We ran r2SCAN on the La-Pt-Ga compound La$_{2}$Pt$_{9}$Ga (Cmmm) and found that its absorption of a small sphere in water (400 to 700 nm) is 14 μm²/μm³ and its absorption of a small sphere in water (700 to 1350 nm) is 3.8 μm²/μm³.
When Cu2Au6Zn (C2/m) is calculated with r2SCAN, the absorption of a small sphere in water (400 to 700 nm) is 29 μm²/μm³ and the absorption of a small sphere in water (700 to 1350 nm) is 1.3 μm²/μm³.
We ran r2SCAN on CoPd2S4 (Imma) and found that its absorption of a small sphere in water (400 to 700 nm) is 16 μm²/μm³ and its absorption of a small sphere in water (700 to 1350 nm) is 4.8 μm²/μm³.
When the palladium antimonide Pd$_{2}$Sb (Cmc2$_{1}$) is calculated with r2SCAN, the absorption of a small sphere in water (400 to 700 nm) is 19 μm²/μm³ and the absorption of a small sphere in water (700 to 1350 nm) is 4.3 μm²/μm³.
When the Sr-Ag-Zn compound SrAg$_{2}$Zn$_{10}$ (Fmmm) is calculated with r2SCAN, the absorption of a small sphere in water (400 to 700 nm) is 12 μm²/μm³ and the absorption of a small sphere in water (700 to 1350 nm) is 2.6 μm²/μm³.
We ran r2SCAN on the Nb-W-Mo compound Nb$_{3}$W$_{2}$Mo$_{3}$ (Immm) and found that its absorption of a small sphere in water (400 to 700 nm) is 10 μm²/μm³ and its absorption of a small sphere in water (700 to 1350 nm) is 3.8 μm²/μm³.
We ran r2SCAN on the strontium manganese silver phosphide SrMnAgP (P4/nmm) and found that its absorption of a small sphere in water (400 to 700 nm) is 22 μm²/μm³ and its absorption of a small sphere in water (700 to 1350 nm) is 11 μm²/μm³.
When the scandium copper boride ScCuB$_{4}$ (Pbam) is calculated with r2SCAN, the absorption of a small sphere in water (400 to 700 nm) is 16 μm²/μm³ and the absorption of a small sphere in water (700 to 1350 nm) is 8.1 μm²/μm³.